[r2SCAN+rVV10] atomic O adsorbed on bare GaSb(110), coverage 0.63 per nm² (remark: this method missed its lab check): energy of adsorption, negative when adsorption is favorable = -4.70 eV, E(adsorbate/surface) − E(surface) − ½E(O₂) = -1.87 eV
[RPBE-D3//r2SCAN+rVV10] H₂S adsorbed on GaN(0001), F-terminated at θ = 3/4 with respect to top Ga, adsorbed as the whole molecule, 0.95 per square nanometre (remark: not checked against measurements; the slab has an unscreened polarization field; a bond of the surface opens): energy of adsorption, negative when adsorption is favorable = -1.46 eV
[optB88-vdW//rev-vdW-DF2] MoF₆ bound to the (001) face of β-Mo₂N terminated by both molybdenum and nitrogen (remark: the same calculation in rev-vdW-DF2 missed its lab check): Ead (negative = bound) = -4.06 eV, energy of formation from Mo(s), HF(g) and H₂(g) = -5.93 eV
[rev-vdW-DF2//r2SCAN+rVV10] 1-methoxy-2-methyl-2-propanol adsorbed on α-cristobalite SiO2(101) with 4.9 single silanols per nm², adsorbed as the whole molecule, 0.61 per square nanometre (remark: the same calculation in r2SCAN+rVV10 missed its lab check): energy of adsorption, negative when adsorption is favorable = -1.04 eV
[ωB97M-V//r2SCAN+rVV10] SiH₃(ads) on surface-fluorinated monoclinic-phase HfO₂(1̄11) with 18.3 F per 100 Å², adsorbed as the whole molecule, 0.76 per square nanometre (remark: not checked against measurements; the surface is metastable, as it has a lower form; a bond of the surface opens): energy of adsorption, negative when adsorption is favorable = -0.93 eV
[vdW-DF2] AsH3 adsorbed on bare CoSi2(111), ending in a Si-Co-Si trilayer, coverage 0.91 per nm², intact (remark: not checked against measurements): energy of adsorption, negative when adsorption is favorable = -0.32 eV
[HSE06-D3//r2SCAN+rVV10] 1,2,4-triazole adsorbed on amorphous Al2O3 with 7.2 OH per nm², adsorbed as the whole molecule, 0.90 per square nanometre (remark: not checked against measurements; one small patch, and a learned potential made the glass; the surface is metastable, as it has a lower form): energy of adsorption, negative when adsorption is favorable = -1.52 eV
[RPA@PBEsol//r2SCAN+rVV10] acetic acid adsorbed on TiN(111), with a full layer of NH in the places of the next N, adsorbed as the whole molecule, 1.08 per square nanometre (remark: not checked against measurements; an idealized termination): energy of adsorption, negative when adsorption is favorable = -0.44 eV
[ωB97M-V//r2SCAN+rVV10] atomic F on the mono-Br Si(100) 2×1 dimer surface, coverage of 0.85 nm⁻² (remark: not checked against measurements; a bond of the surface opens): energy of adsorption, negative when adsorption is favorable = -3.56 eV, E(adsorbate/surface) − E(surface) − ½E(F₂) = -2.74 eV
[rev-vdW-DF2//r2SCAN+rVV10] 1,3-dimethylimidazol-2-ylidene adsorbed on bare Cu2O(111), adsorbed as the whole molecule, 0.81 per square nanometre (remark: at best metastable, as a reacted form is lower in r2SCAN+rVV10): energy of adsorption, negative when adsorption is favorable = -2.45 eV
[ωB97M-V//r2SCAN+rVV10] adsorption structure of N₂O on bare, non-hydroxylated β-Si₃N₄(0001), adsorbed as the whole molecule, 0.67 per square nanometre (remark: not checked against measurements; the surface is metastable, as it has a lower form): energy of adsorption, negative when adsorption is favorable = -2.67 eV
[r2SCAN+rVV10//rev-vdW-DF2] SiCl₂ on the (110) surface of molybdenum (remark: the same calculation in rev-vdW-DF2 missed its lab check): Ead (negative = bound) = -3.47 eV, energy of formation from HCl(g), SiH₄(g) and H₂(g) = -3.39 eV
[RPBE-D3//r2SCAN+rVV10] clean monoclinic ZrO₂(1̄11) substrate after AsH₃ adsorption, adsorbed as the whole molecule, 0.75 per square nanometre (remark: not checked against measurements): energy of adsorption, negative when adsorption is favorable = -0.52 eV
[RPBE-D3//r2SCAN+rVV10] acetylacetone (enol) adsorbed on bare Si0.5Ge0.5(100), with buckled dimers (p(2×2)), adsorbed as the whole molecule, 0.82 per square nanometre (remark: the same calculation in r2SCAN+rVV10 missed its lab check; one random arrangement of the alloy): energy of adsorption, negative when adsorption is favorable = -1.32 eV
[HSE06-D3//r2SCAN+rVV10] Cl adatom on H-terminated Ge(111), each top Ge atom bearing one H, coverage of 0.80 nm⁻² (remark: not checked against measurements; at best metastable, as a reacted form is lower in r2SCAN+rVV10; a bond of the surface opens): energy of adsorption, negative when adsorption is favorable = -1.38 eV, E(adsorbate/surface) − E(surface) − ½E(Cl₂) = -0.06 eV
[optB88-vdW//rev-vdW-DF2] SiFI₃ adsorbate on the Si/Ti-terminated Ti₅Si₃(0001) facet (remark: the same calculation in rev-vdW-DF2 missed its lab check; some starts fell apart, so it may be short-lived): Ead (negative = bound) = -2.00 eV, formation energy with HF(g), SiH₄(g), HI(g) and H₂(g) as reference species = -5.28 eV